Calculated properties

DFT-HSE06 predicts that In3AsSb2 in P-3m1 (remark: doubtful: it includes the strain energy of another functional's geometry) has an enthalpy of formation of -0.03 eV per atom.
DFT-r2SCAN gives Ta2W3Nb2 in R-3m an enthalpy of formation of -0.04 eV per atom.
MS2 gives Sr2AgAs in Fm-3m an enthalpy of formation of -0.69 eV per atom.
LAK predicts that CsYO2 in P63/mmc (remark: doubtful: it includes the strain energy of another functional's geometry) has an enthalpy of formation of -2.95 eV per atom.
DFT-HSE06 gives Ca2Cu4SeO3 in Cm an enthalpy of formation of -1.15 eV per atom.
DFT-r2SCAN predicts that TiNbNi in Fmmm has an enthalpy of formation of -0.25 eV per atom.
DFT-r2SCAN gives Au4Sn3GeAs4 in P1 an enthalpy of formation of -0.10 eV per atom.
DFT-r2SCAN gives Na2CsNbO4 in I-42m an enthalpy of formation of -2.37 eV per atom.
r2SCAN+rVV10 gives Sc3C in R-3c (remark: doubtful: it includes the strain energy of another functional's geometry) an enthalpy of formation of -0.36 eV per atom.
DFT-HSE06 predicts that Mo6PtRh in Pm-3 (remark: doubtful: it includes the strain energy of another functional's geometry) has an enthalpy of formation of -0.01 eV per atom.
optB88-vdW gives Hf2WSe4Te2 in P3m1 (remark: doubtful: it includes the strain energy of another functional's geometry) an enthalpy of formation of -0.81 eV per atom.
DFT-PBEsol gives Mg2Zn3S2Se3 in R3m an enthalpy of formation of -0.94 eV per atom.
PBEsol+SOC predicts that MoIr in P4/mmm has an enthalpy of formation of -0.30 eV per atom.
mBEEF predicts that Zr2Ge in I4/mcm has an enthalpy of formation of -0.79 eV per atom.
PET-MAD-S 1.6 (machine-learned potential) gives Ga4NP2As in Pm an enthalpy of formation of -0.36 eV per atom.
DFT-PBEsol gives Cu2CdHfS2Se2 in Fmm2 an enthalpy of formation of -0.65 eV per atom.
DFT-PBEsol gives Mg2Zn2S2SeTe in Pm an enthalpy of formation of -0.93 eV per atom.
rSCAN gives K2YScTe4 in P2/m (remark: doubtful: it includes the strain energy of another functional's geometry) an enthalpy of formation of -1.56 eV per atom.
DFT-PBEsol predicts that Hg3Be2Se5 in R3m has an enthalpy of formation of -0.32 eV per atom.
DFT-r2SCAN gives CsGeF3 in R3c an enthalpy of formation of -2.63 eV per atom.
PET-OMat-S (machine-learned potential) predicts that SrLaPd2Sb2 in P-3m1 has an enthalpy of formation of -1.03 eV per atom.
DFT (LDA) predicts that Cr3N in P6322 has an enthalpy of formation of -0.45 eV per atom.
DFT-PBEsol gives CdZn2S2Se in Imm2 an enthalpy of formation of -0.71 eV per atom.
PET-MAD-S 1.6 (machine-learned potential) predicts that Fr2GeCl4 in I4/mmm has an enthalpy of formation of -1.72 eV per atom.
DFT-PBEsol predicts that TlCaRhI6 in P312 has an enthalpy of formation of -0.93 eV per atom.
N12 gives PbZn4Se3Te2 in R3m an enthalpy of formation of -0.43 eV per atom.
SevenNet-l3i5 (machine-learned potential) gives Zn2Y6Ga3Si in I4mm an enthalpy of formation of -0.55 eV per atom.
MACE-MPA-0 (machine-learned potential) gives CdHg2MgS4 in Cm an enthalpy of formation of -0.58 eV per atom.
DFT-PBEsol predicts that RhCuAl2 in P4/mmm has an enthalpy of formation of -0.66 eV per atom.
SevenNet-0 (machine-learned potential) gives ScCu5 in P6/mmm an enthalpy of formation of -0.14 eV per atom.
LAK predicts that 2H-AgAlO2 (remark: doubtful: it includes the strain energy of another functional's geometry) has an enthalpy of formation of -2.24 eV per atom.
PET-MAD-S 1.6 (machine-learned potential) gives Ag2CuPSe4 in I-4 an enthalpy of formation of -0.18 eV per atom.